First-principles data

initially clean Pt(111) after adsorption of 5.0 H atoms per nm², 0.80 nm² supercell | RPBE//r²SCAN+rVV10 (remark: r2SCAN+rVV10 missed its lab check on level shifts; r2SCAN+rVV10's magnetism here may be an artefact) | work function: 5.34 eV | change in work function from the unmodified surface: -0.16 eV
Ru [P6_3/mmc], freestanding 0.27 nm thick membrane with (11-20) surface orientation, made, 2-layer slab | DFT (r2SCAN) (remark: this method missed its lab check on elements' work functions; magnetic here, unlike the bulk, perhaps spuriously) | work function: 4.46 eV
an adlayer of CN on Mo/N-terminated β-Mo2N(001), 1.08 nm² cell | rev-vdW-DF2 (remark: the surface itself rearranges) | work function (10.2 per nm²): 8.07 eV | mean Bader charge per adsorbate (10.2 per nm²): -0.87 e | work function (11.1 per nm²): 8.65 eV | mean Bader charge per adsorbate (11.1 per nm²): -0.82 e | work function (13.0 per nm²): 8.70 eV | mean Bader charge per adsorbate (13.0 per nm²): -0.82 e
initially unpassivated RuAl(110) with hydrogen adsorbed to an areal density of 12.0 atoms/nm², 1.00 nm² supercell | rev-vdW-DF2//r²SCAN+rVV10 (remark: r2SCAN+rVV10 missed its lab check on level shifts; r2SCAN+rVV10's magnetism here may be an artefact) | work function: 5.05 eV | change in work function from the unmodified surface: 0.12 eV
pseudomorphic iridium on a single layer of WSe2, 3-monolayer film | r²SCAN+rVV10 | work function: 4.65 eV | shortest distance from the first layer to substrate Se: 2.50 Å | Bader charge per atom of the first layer: -0.10 e | magnitude of the top layer's Hirshfeld spin moment per atom: 1.11 μB | top layer's d-band centre relative to the Fermi level: -2.05 eV
TiSi [Pnma], free-standing 1.3 nm thick (100) film, 16 atomic layers, both faces Ti-terminated and cut 0.86 Å above the next Si layer | RPBE on rescaled r²SCAN geometries (remark: this method missed its lab check on elements' work functions) | work function: 2.81 eV
an adlayer of AlF on Al-terminated γ-TiAl(110), 1.37 nm² cell | rev-vdW-DF2 (remark: lies above a mixture of thinner and denser layers in rev-vdW-DF2) | work function (6.6 per nm²): 4.96 eV | mean Bader charge per adsorbate (6.6 per nm²): -0.19 e
initially clean W(110) after adsorption of 28.3 O atoms per nm², 0.85 nm² supercell | rev-vdW-DF2//r²SCAN+rVV10 (remark: a rebuilt layer, which a real surface needn't reach; r2SCAN+rVV10 missed its lab check on level shifts) | work function: 6.93 eV | change in work function from the unmodified surface: 1.93 eV
bare Ni(100), 0.96 nm² cell | rev-vdW-DF2//r²SCAN+rVV10 | work function: 5.19 eV
Al [Fm-3m], freestanding 1.15 nm thick membrane with (111) surface orientation, made, slab of 5 atomic layers, ordered H adlayer (7.3 atoms/nm²) on the top surface | PBEsol on rescaled r²SCAN geometries (remark: this method missed its lab check on elements' work functions) | work function (mean of the top and bottom faces): 4.05 eV
CO-covered Rh(211), supercell area of 1.07 nm² | rev-vdW-DF2 (remark: at best metastable in rev-vdW-DF2; a forced packing, past saturation; may be far too high, as forms that rebuild the surface were set aside) | work function (17.8 per nm²): 6.73 eV | mean Bader charge per adsorbate (17.8 per nm²): -0.16 e
C5H5 adsorbed on the Co/Si-terminated CoSi(100) surface, supercell area of 1.17 nm² | rev-vdW-DF2 | work function (3.4 per nm²): 4.20 eV | mean Bader charge per adsorbate (3.4 per nm²): -0.62 e | work function (4.3 per nm²): 4.50 eV | mean Bader charge per adsorbate (4.3 per nm²): -0.55 e | work function (5.1 per nm²): 4.46 eV | mean Bader charge per adsorbate (5.1 per nm²): -0.18 e
an adlayer of CHC on Ru/Si-terminated CsCl-type RuSi(110), 0.97 nm² cell | rev-vdW-DF2 | work function (5.1 per nm²): 4.07 eV | mean Bader charge per adsorbate (5.1 per nm²): -1.22 e | work function (6.2 per nm²): 3.99 eV | mean Bader charge per adsorbate (6.2 per nm²): -1.30 e | work function (7.2 per nm²): 3.77 eV | mean Bader charge per adsorbate (7.2 per nm²): -1.14 e
surface-bound CO layer on (010)-oriented ScSi with scandium–silicon termination (unit cell with c < a < b), supercell area of 1.16 nm² | rev-vdW-DF2 (remark: the surface itself rearranges; at best metastable in rev-vdW-DF2; the program warned about an electronic state; may be far too high, as forms that rebuild the surface were set aside) | work function (14.6 per nm²): 4.33 eV | mean Bader charge per adsorbate (14.6 per nm²): -1.14 e
epitaxial Re strained to the in-plane lattice of Au(111), 2-monolayer film | r²SCAN+rVV10 | work function: 4.85 eV | shortest distance from the first layer to substrate Au: 2.82 Å | Bader charge per atom of the first layer: 0.27 e | magnitude of the top layer's Hirshfeld spin moment per atom: 0.00 μB | top layer's d-band centre relative to the Fermi level: -0.36 eV
pseudomorphic Rh on Pt(110), 2 monolayers | r²SCAN+rVV10 (remark: the slab's magnetism may be an artefact) | work function: 4.61 eV | shortest distance from the first layer to substrate Pt: 2.80 Å | Bader charge per atom of the first layer: 0.11 e | magnitude of the top layer's Hirshfeld spin moment per atom: 1.34 μB | top layer's d-band centre relative to the Fermi level: -1.76 eV
an adlayer of AlF on Al/Ir-terminated IrAl(110), 1.02 nm² cell | rev-vdW-DF2 | work function (7.8 per nm²): 4.21 eV | mean Bader charge per adsorbate (7.8 per nm²): 0.86 e | work function (9.8 per nm²): 4.47 eV | work function (10.8 per nm²): 4.26 eV | work function (11.7 per nm²): 4.59 eV
Cd adatom on porous free-standing graphene lacking one six-atom ring, with 6 in-plane O atoms taking the place of the rim atoms, adsorbed state, 66-atom supercell of the sheet | r²SCAN+rVV10 | work function (on the atom's side): 4.24 eV
adlayer of dmap on Ni/Si-terminated NiSi(111), 1.16 nm² cell, dmap: 1-dimethylamino-2-propoxide | rev-vdW-DF2 | work function (0.9 per nm²): 3.61 eV | mean Bader charge per adsorbate (0.9 per nm²): -0.78 e | work function (1.7 per nm²): 3.17 eV | mean Bader charge per adsorbate (1.7 per nm²): -0.77 e | work function (2.6 per nm²): 3.15 eV | mean Bader charge per adsorbate (2.6 per nm²): -0.81 e
Rh1 Si1 [Pnma], freestanding nanowire (growth direction [001], diameter 0.47 nm), modeled as a periodic Rh4Si4 cell of 8 atoms | RPBE on rescaled r²SCAN geometries (remark: this method missed its lab check on elements' work functions; partly reconstructed from the ideal cut; counted from a Fermi level inside its gap) | work function: 4.16 eV
single Pt atom on freestanding 1H-phase NbS2 monolayer with two S vacancies on opposite faces at nearest sites, adsorbed state, 46-atom supercell of the sheet | rev-vdW-DF2 | work function (on the atom's side): 6.01 eV
pseudomorphic Rh on Ta(110), 1 monolayer | r²SCAN+rVV10 | work function: 4.40 eV | shortest distance from the first layer to substrate Ta: 2.55 Å | Bader charge per atom of the first layer: -0.60 e | magnitude of the top layer's Hirshfeld spin moment per atom: 0.00 μB | top layer's d-band centre relative to the Fermi level: -1.66 eV
epitaxial W strained to the in-plane lattice of Au(111), 2-monolayer film | r²SCAN+rVV10 | work function: 4.56 eV | shortest distance from the first layer to substrate Au: 2.83 Å | Bader charge per atom of the first layer: 0.33 e | magnitude of the top layer's Hirshfeld spin moment per atom: 0.00 μB | top layer's d-band centre relative to the Fermi level: 0.15 eV
MoSi2 [I4/mmm], free-standing 1.81 nm thick (110) film, 8 atomic layers, with 5.6 N atoms/nm² adsorbed in an ordered layer on the top face | RPBE on rescaled r²SCAN geometries (remark: this method missed its lab check on elements' work functions) | work function (mean of the top and bottom faces): 4.40 eV
CH3O-covered Ir(211), supercell area of 1.09 nm² | rev-vdW-DF2 (remark: the surface itself rearranges) | work function (12.8 per nm²): 4.12 eV | mean Bader charge per adsorbate (12.8 per nm²): -0.41 e
As1 Nb1 [I4_1md], freestanding 0.69 nm thick membrane with (100) surface orientation, made, 4-layer slab | DFT (r2SCAN) (remark: this method missed its lab check on elements' work functions) | work function: 4.66 eV
Mo(110) (clean surface), surface cell area 1.12 nm² | r²SCAN+rVV10 | work function: 4.74 eV
Al-terminated Al3Ta(110) with an adlayer of N(CH3)2, supercell area of 1.4 nm² | rev-vdW-DF2 | work function (5.7 per nm²): 3.41 eV
Mo adatom on free-standing graphene with a F-passivated six-atom pore (one ring missing), one F on each of the 6 rim atoms, adsorbed state, 72-atom supercell of the sheet | r²SCAN+rVV10 | work function (on the atom's side): 3.76 eV
pseudomorphic Au on Zr(0001), 3 monolayers | r²SCAN+rVV10 (remark: the slab's magnetism may be an artefact) | work function: 5.20 eV | shortest distance from the first layer to substrate Zr: 2.85 Å | magnitude of the top layer's Hirshfeld spin moment per atom: 0.00 μB | top layer's d-band centre relative to the Fermi level: -3.25 eV
pseudomorphic Os on Pd(110), 3 monolayers | r²SCAN+rVV10 (remark: the program warned about an electronic state; the slab's magnetism may be an artefact) | work function: 4.62 eV | shortest distance from the first layer to substrate Pd: 2.71 Å | Bader charge per atom of the first layer: 0.15 e | magnitude of the top layer's Hirshfeld spin moment per atom: 0.05 μB | top layer's d-band centre relative to the Fermi level: -1.77 eV
amorphous RuO2 film on Ru(0001) bearing 3.8 OH/nm² (model of the native oxide on Ru), full inhibitor layer of aniline (bound by aniline + OH* → C6H6N* + H2O), inhibitor coverage 3.8 nm⁻² (molecules), 1.57 nm² cell | r²SCAN+rVV10 (remark: one patch of a glass that a learned potential made; sensitive to the site) | work function: 4.06 eV